Crystal  Symmetry  Case  Theory  Remark  Result
GaInZnO4  R3m, rhombohedral  As-on-Ga substitution (As_Ga), 1 × 10²⁰ neutral defects per cm³, ordered configuration, averaged over crystal directions  PBEsol (partly with r²SCAN force constants) + T-matrix and Boltzmann transport  the same calculation in r2SCAN missed its lab check; the real, disordered material conducts heat much less well  phononic thermal conductivity kph at 200 K 26.9 W m-1 K-1; phononic thermal conductivity kph at 400 K 12.8 W m-1 K-1; phononic thermal conductivity kph at 600 K 8.47 W m-1 K-1
amorphous SiO2 with 4.1 OH per nm²  -  tricarbonyl(trimethylenemethane)ruthenium adsorbed on a full inhibitor layer of butylphosphonic acid (bound by BuPO3H2 + OH* → PC4H10O3* + H2O; 3.4 per nm²), 1.45 nm² cell  r²SCAN+rVV10  one patch of a glass that a learned potential made; the slab has a lower form  d_min(H_molecule–O_inhibitor) 2.42 angstrom; Ru height of the precursor above the pristine layer's top heavy atom -0.8 angstrom; adsorbate net charge from Bader analysis -0.01 e
surface reaction CH2C(O)O(ads) + O(ads) → CHC(O)O(ads) + OH(ads) on Ru(10-15)  -  -  optB88-vdW//rev-vdW-DF2  the same calculation in rev-vdW-DF2 missed its lab check  activation energy Ea (reference: reactants adsorbed separately) 1.65 eV
amorphous HfO2 surface with OH at an areal density of 6.7 nm⁻²  -  intact adsorbed SiMe2(NMe2)2, θ = 0.84 nm⁻²  r²SCAN on r²SCAN+rVV10 geometries  one small patch, and a learned potential made the glass  adsorbate-induced vacuum level shift relative to the adsorbate-free surface -0.33 eV
surface obtained by adsorbing 7.2 HF per nm² on bare a-Al2O3  -  lateral cell area of 1.11 nm²  HSE06//r²SCAN+rVV10  a rebuilt layer, which a real surface needn't reach; one patch of a glass that a learned potential made  valence band maximum of the slab's upper half relative to vacuum -8.77 eV; E_LUMO − E_vac for the upper half of the slab -2.41 eV
Si2H6 adsorbed on Si(110), with one H on each top Si atom  -  coverage 0.80 per nm², intact  ωB97M-V//r²SCAN+rVV10  not checked against measurements  adsorption energy (negative if bound) -0.30 eV
Se on S's site in free-standing monolayer 1T-HfS2  -  -  HSE  not checked against measurements  formation energy in the 0 charge state from solid Se and α-S 0.34 eV